Calculated properties

At the DFT-r2SCAN level, a substitutional Mg impurity at the In site (Mg_In) (site 7 of 7) in ordered In0.875Al0.125Sb in No. 1 (substitution level 1/14) shows a cell length a of 4.600 Å, a unit-cell edge length b of 10.25 Å, a lattice parameter c of 12.16 Å, an average distance from the dopant site to its 4 nearest neighbors of 2.800 Å and a ΔV/V (per-atom volumes) of -0.415 %.